We ran r2SCAN on ZrBi (space group Cmcm) and found that its permittivity at 633 nm (ε1) is 7.3 and its permittivity at 633 nm (ε2) is 22.

When orthorhombic Hf6CuZn5 (space group No. 71) is calculated with r2SCAN, the permittivity at 633 nm (ε1) is 4.6 and the permittivity at 633 nm (ε2) is 24.

When tetragonal Ru2AlGe (space group No. 123) is calculated with r2SCAN, the permittivity at 633 nm (ε1) is 6.3 and the permittivity at 633 nm (ε2) is 6.2.

When orthorhombic Y3Ni2Si3 (space group No. 63) is calculated with r2SCAN, the permittivity at 633 nm (ε1) is 4.0 and the permittivity at 633 nm (ε2) is 14.

We ran r2SCAN on orthorhombic SrLaPt2Ge4 (space group No. 38) and found that its permittivity at 633 nm (ε1) is 1.3 and its permittivity at 633 nm (ε2) is 13.

When Zr4Pd2N (space group Fd-3m) is calculated with r2SCAN, the permittivity at 633 nm (ε1) is -1.2 and the permittivity at 633 nm (ε2) is 16.

We ran r2SCAN+rVV10 on ZrTeSe (space group C2/m) and found that its permittivity at 633 nm (ε1) is -0.87 and its permittivity at 633 nm (ε2) is 16.

When trigonal Mg6AuZn2 (space group No. 164) is calculated with r2SCAN, the permittivity at 633 nm (ε1) is -29 and the permittivity at 633 nm (ε2) is 14.

We ran r2SCAN on tetragonal Mg3Pd12Pt (space group No. 123) and found that its permittivity at 633 nm (ε1) is -12 and its permittivity at 633 nm (ε2) is 16.

When Zr2IrAl3 (space group R-3m) is calculated with r2SCAN, the permittivity at 633 nm (ε1) is -5.0 and the permittivity at 633 nm (ε2) is 25.

We ran r2SCAN on monoclinic YScAu6 (space group No. 12) and found that its permittivity at 633 nm (ε1) is -3.4 and its permittivity at 633 nm (ε2) is 10.

When tetragonal CrMnRh2 (space group No. 123) is calculated with r2SCAN, the permittivity at 633 nm (ε1) is 2.5 and the permittivity at 633 nm (ε2) is 28.